{"compound": "Rb₄CuSi₂O₇", "space_group": "P1̄", "method": "r2SCAN+U", "enthalpy of formation [eV per atom]": -2.3}
{"compound": "Ag2CuAlO4", "space_group": "P2/m", "method": "r2SCAN", "enthalpy of formation [eV per atom]": -1.3}